Calculated properties

isolated Sc⁰–Ru⁰ atom pair, lowest-energy state found, with respect to the isolated atoms
functional: scalar-relativistic LDA
remark: not checked against measurements
interaction energy (1.2 Å apart): 29.99 eV
interaction energy (1.3 Å apart): 14.12 eV
interaction energy (1.4 Å apart): 4.411 eV
interaction energy (1.5 Å apart): -1.289 eV
interaction energy (1.6 Å apart): -4.408 eV
interaction energy (1.8 Å apart): -6.441 eV

cyclic surface species cyclo[CH(SiCl3)CHCHCHCH] on the mixed nickel/silicon-terminated NiSi(111) face
functional: rev-vdW-DF2
zero-point energy change on adsorption: 0.01 eV
net Bader charge on the adsorbate: -1.88 e
work function change on adsorption (one adsorbate per 1.16 nm²): 0.06 eV
highest harmonic wavenumber of the adsorbate: 3023 cm-1

gaseous AlH2(SH)
functional: PBE0-D3(BJ)
Al-H distance (centre to ligand): 1.579 Å
Al-S distance (centre to ligand): 2.181 Å
intrinsic atomic orbital charge on the central Al: 0.71 e
Bader charge on the central Al: 2.23 e

amorphous ternary oxide containing indium and zinc in a mole ratio of 1 to 5, Zn atom (bonded to 4 O; 3.94 Å from the defect) at interstitial H (charge -1; as H on metal; nearest metals Zn at 1.6 Å, Zn at 1.7 Å, Zn at 2.7 Å, Zn at 2.8 Å and In at 2.8 Å)
functional: r2SCAN
remark: such values missed their lab check; a learned potential made the glass; usually not the lowest form at this charge
quadrupole coupling C_Q of ⁶⁷Zn: 25.1 MHz
field-gradient asymmetry η: 0.84

non-crystalline InGaZnO4, Ga atom (bonded to 4 O; 2.88 Å from the defect) at interstitial H (charge -1; as a hydroxyl; nearest metals Ga at 2.4 Å, Ga at 2.5 Å, Ga at 2.7 Å, In at 2.8 Å and Ga at 2.9 Å)
functional: r2SCAN
remark: not checked against measurements; a learned potential made the glass; it may ionize in a larger cell; metals trap two of the electrons, and in HSE06 such forms are almost never as stable as charge +1; without the cell's charged background, about 0.2 eV higher per unit of positive charge; with the core hole its sign may differ
initial-state Ga 1s binding-energy shift (relative to its element's mean in the defect-free film): 0.02 eV
initial-state Ga 1s binding-energy shift (relative to the same atom without the defect): 0.08 eV

gaseous SeH(NEtMe), name: (ethylmethylamido)hydridoselenium
functional: ωB97X-D3(BJ)
Hirshfeld charge on the Se atom: 0.04 e
Hirshfeld charge on the lone H on the central Se: 0.02 e
Hirshfeld charge on the ethylmethylamido ligand: -0.06 e

amorphous HfO2 with 6.7 OH per 100 Å² of surface, reaction [C2H3O2]* + Ru(tmm)(CO)3 → [C2H3O2]Ru(tmm)(CO)2* + CO (Ru(tmm)(CO)3 = tricarbonyl(trimethylenemethane)ruthenium) at a full inhibitor layer of acetic acid (bound by AcOH + OH* → C2H3O2* + H2O; 6.7 per nm²), surface cell area 1.19 nm², p = 10 Pa
functional: transition-state theory on optB88-vdW//r2SCAN+rVV10
remark: not checked against measurements; an unconfirmed saddle; one patch of a glass that a learned potential made; with estimated vibrations
log10 of the net rate per site in s⁻¹, ignoring competing reactions (150 °C): -14.1
log10 of the net rate per site in s⁻¹, ignoring competing reactions (250 °C): -11.5
log10 of the net rate per site in s⁻¹, ignoring competing reactions (350 °C): -9.7

H-capped silicon (100)-(2×1) surface, one H on each atom of the dimers, (cyclopentadienyl)trimethoxohafnium adsorbed, slab cell with a surface area of 1.18 nm²
functional: transition-state theory on HSE06-D3(BJ)//r2SCAN+rVV10
remark: not checked against measurements
log10 of the rate constant of molecular desorption in s⁻¹ (150 °C): 12.3

amorphous SiO2 with 4.1 OH per 100 Å² of surface, reaction O-H* + Hf(NMe2)4 → O-Hf(NMe2)3* + HNMe2 (Hf(NMe2)4 = tetrakis(dimethylamido)hafnium) at a full inhibitor layer of trimethoxy(phenyl)silane (bound by SiPh(OMe)3 + H* → SiC8H11O2* + CH4O; 2.1 per nm²), surface cell area 1.45 nm², p = 10 Pa
functional: transition-state theory on optB88-vdW//r2SCAN+rVV10
remark: not checked against measurements; one patch of a glass that a learned potential made; the slab has a lower form; the top may be a constrained point on the way into the layer; with estimated vibrations
log10 of the net rate per site in s⁻¹, ignoring competing reactions (150 °C): -2.4
log10 of the net rate per site in s⁻¹, ignoring competing reactions (250 °C): -3.3
log10 of the net rate per site in s⁻¹, ignoring competing reactions (350 °C): -3.8

reaction Ru(C2H5)Cp(CO)2* → RuCp(CO)2* + C2H5* on Ru(0001) precovered with 3.8 NH per nm², lateral cell area: 1.59 nm²
functional: RPBE//rev-vdW-DF2
energy of the transition state relative to the gas-phase reactant: 1.06 eV
energy of the transition state less that on the clean surface, both relative to the gas: 0.76 eV

Mo3Al [Pm-3n], (111) surface, outer planes as cut: Mo3/Al/Mo3/Al at depths of 0.0/0.7/1.4/2.1 Å
functional: r2SCAN+rVV10//rev-vdW-DF2
remark: not checked against measurements
surface energy (at mid-range chemical potentials): 3.80 J/m2

Cu in place of one Si atom in the top plane of the Si-terminated TaSi2(10-12) surface
functional: rev-vdW-DF2
remark: metastable, as a structure with a displaced host atom lies lower
height of Cu above the clean surface's top atoms: 0.03 Å
displacement of Cu from the lattice site: 0.13 Å
distance from Cu to the nearest Si: 2.51 Å
distance from Cu to the nearest Ta: 2.64 Å
Bader charge of Cu: -0.32 e
largest displacement of a host atom: 0.06 Å

ordered In0.75Al0.25As [P-43m], nickel substituting for aluminum, chemically ordered alloy, growth conditions giving the lowest formation energy, Δμ(Ni) = -0.38 eV, Δμ(Al) = -0.96 eV with respect to elemental Ni and Al
functional: r2SCAN+rVV10 with HSE06 band edges
remark: not checked against measurements
formation energy with Fermi level at valence band top (charge 0): 1.64 eV
formation energy with Fermi level at valence band top (charge -1): 2.20 eV
formation energy with Fermi level at valence band top (charge -2): 3.50 eV
formation energy with Fermi level in mid gap: 1.64 eV

Si dangling bond (backed by two Si and one O) near the interface of SiO2 on Si(001) under 1.5% biaxial tension, 0.7 Å into the Si from interface 2, total charge 0, reaction: Si• + H2 → Si-H + H
functional: LC-ωPBE
remark: one path at one site in one model; the released atom ends up bonded, not free; the same calculation in HSE06 missed its lab check
energy of the initial state relative to the neutral dangling bond alone and H2 in the gas: 0.55 eV
energy of the transition state relative to the neutral dangling bond alone and H2 in the gas: 1.35 eV
reaction energy from separated reactants to separated products: 1.06 eV

A-lanthanum oxide, missing lanthanum atom, total magnetization (μB): 1 for q = 0, 0 for q = -1, metastable minimum for q = 0
functional: DD-r2SCAN
remark: the same atoms are lower as another defect; such values missed their lab check
vertical emission energy if radiative (electron capture at charge 0): 3.56 eV

wurtzite-type AlN with calcium substituted on 16.7% and titanium on 16.7% of the cation sites, (0001) film, +2% biaxial strain, one Al32Ca8Ti8N48 SQS, single-domain
functional: LDA
remark: not checked against measurements
piezoelectric constant e33: 2.27 C/m²
piezoelectric constant e31: -0.51 C/m²
piezoelectric constant e15: -0.20 C/m²
piezoelectric constant e31,f of a clamped film: -1.91 C/m²